Simulation summary

| Compound | Symmetry | Case | Theory | Remark | Result |
|---|---|---|---|---|---|
| (11-20) YAgAl surface | #187 | 6.9 Å thick layer | r²SCAN+D3(BJ)-ATM | doubtful: the cells may differ in a second way, such as a distortion that only some of them made, so their differences needn't come from the stated change | density of states within about 0.2 eV of the Fermi level 0.756 states/eV per atom |
| (101) UBiTe surface | #129 | 7.8 Å thick layer | GGA-PBEsol | - | density of states within about 0.2 eV of the Fermi level 2.723 states/eV per atom; spin polarisation near the Fermi level 84.92 %; largest spin moment on one atom 2.531 μB |
| (010) Mo3CoNi2Si3 surface | #44 | 4.0 Å thick layer | DFT-LDA | - | density of states within about 0.2 eV of the Fermi level 0.733 states/eV per atom |
| (111) Cr2Pt6B surface | #225 | 9.2 Å thick layer | GGA-PBEsol | - | density of states within about 0.2 eV of the Fermi level 1.030 states/eV per atom; spin polarisation near the Fermi level 64.89 %; largest spin moment on one atom 3.375 μB |
| Pd2Sn3 | P63/mmc | - | WC | - | density of states within about 0.2 eV of the Fermi level 0.344 states/eV per atom |
| AgCuNiSn | Ama2 | (010) surface, 4.5 Å film | HSE | - | density of states within about 0.2 eV of the Fermi level 0.303 states/eV per atom |
| (11-20) ordered AlP0.5As0.5 surface | #187 | 5.5 Å thick layer | GGA-PBEsol | doubtful | density of states within about 0.2 eV of the Fermi level 0.194 states/eV per atom |
| Pd3AsSe | C2/m | (001) surface, 6.4 Å film | GGA-PBEsol | - | density of states within about 0.2 eV of the Fermi level 0.634 states/eV per atom |